CuAgHf2 (P4mm); SG4; density of states within about 0.4 eV of the Fermi level 0.522 states/eV per atom
Sc4GeTe3 (Cmmm), I substituting for Te (site 2 of 2), 1 in 12; HSEsol; density of states within about 0.4 eV of the Fermi level 0.400 states/eV per atom
Sn5In3 (Pmmm), neutral Sn-on-In antisite (next to 2 In and 10 Sn), 32-atom cell; HSE06; density of states within about 0.4 eV of the Fermi level 0.459 states/eV per atom
CaHf2Ni9 (C2/m); r2SCAN+rVV10; density of states within about 0.4 eV of the Fermi level 0.865 states/eV per atom; spin polarisation near the Fermi level -26.66 %; largest spin moment on one atom 0.320 μB
Ti6ZrN7 (I4/mmm), Cl substituting for N (site 1 of 4), 7.14% Cl; HSE06; density of states within about 0.4 eV of the Fermi level 0.258 states/eV per atom
ZnPd7As2Te2 (I4/mmm); PBEsol; density of states within about 0.4 eV of the Fermi level 0.410 states/eV per atom
ordered Si0.5Ge0.125Sn0.375 (Cmm2), neutral Si vacancy (next to 1 Ge, 2 Si and 1 Sn), 32-atom cell; r2SCAN; density of states within about 0.4 eV of the Fermi level 0.199 states/eV per atom
Co9Se8 (I4/mmm); SCAN+rVV10; density of states within about 0.4 eV of the Fermi level 0.512 states/eV per atom
Y4ScSe7 (Cm); PBEsol; density of states within about 0.4 eV of the Fermi level 0.236 states/eV per atom
Hf3YN4 (P63/mmc), neutral Hf vacancy (site 1 of 2), 48-atom cell; r2SCAN-L; density of states within about 0.4 eV of the Fermi level 0.249 states/eV per atom
Hf2TlC (P63/mmc); r2SCAN (remark: doubtful); density of states within about 0.4 eV of the Fermi level 0.243 states/eV per atom
Ni14FeMn (P4/mmm), neutral Mn-on-Ni antisite (site 2 of 5), 32-atom cell; r2SCAN+rVV10; density of states within about 0.4 eV of the Fermi level 0.833 states/eV per atom; spin polarisation near the Fermi level -63.63 %; net spin moment of the cell 35.65 μB; largest spin moment on one atom 3.570 μB
RuNb3 (P4/mmm), Sc substituting for Nb (next to 8 Nb), 1 in 24; HSE06; density of states within about 0.4 eV of the Fermi level 0.475 states/eV per atom
Hf4ZrC4 (I4/m); MS-PBEl; density of states within about 0.4 eV of the Fermi level 0.264 states/eV per atom
Pd6BaSb4 (P-6m2), neutral Sb-on-Pd antisite (6-fold site), 33-atom cell; HSE12; density of states within about 0.4 eV of the Fermi level 0.300 states/eV per atom
CoIrMn6 (P-6m2), neutral Co-on-Mn antisite (site 2 of 2), 24-atom cell; HSE06; density of states within about 0.4 eV of the Fermi level 0.698 states/eV per atom
AgPt4Ca (F-43m); HSE06; density of states within about 0.4 eV of the Fermi level 0.430 states/eV per atom
Pt14MoNb (P4/mmm), neutral Pt vacancy (site 5 of 5), 32-atom cell; EV93; density of states within about 0.4 eV of the Fermi level 0.893 states/eV per atom
Ga2NAs (R3m), C substituting for N, 1 in 7; PBEsol (remark: doubtful); density of states within about 0.4 eV of the Fermi level 0.136 states/eV per atom
Al3CuRh4 (Pmmm), Pt substituting for Rh (next to 8 Al and 6 Rh), 1 in 16; optB88-vdW; density of states within about 0.4 eV of the Fermi level 0.376 states/eV per atom
Ga6Ni4Ba (P-6m2), neutral H in an interstitial position, 33-atom cell; TM; density of states within about 0.4 eV of the Fermi level 0.408 states/eV per atom
Ga3Co3Ge (R-3m), neutral Ga-on-Co antisite, 28-atom cell; r2SCAN; density of states within about 0.4 eV of the Fermi level 0.428 states/eV per atom; spin polarisation near the Fermi level -6.43 %; net spin moment of the cell 6.972 μB; largest spin moment on one atom 0.747 μB
zirconium tritelluride (ZrTe3) (P21/m); optB88-vdW; density of states within about 0.4 eV of the Fermi level 0.307 states/eV per atom
CuFe2Sc5 (Fmmm), neutral Sc-on-Cu antisite, 32-atom cell; HISS; density of states within about 0.4 eV of the Fermi level 0.572 states/eV per atom; spin polarisation near the Fermi level 0.06 %; net spin moment of the cell 7.616 μB; largest spin moment on one atom 2.822 μB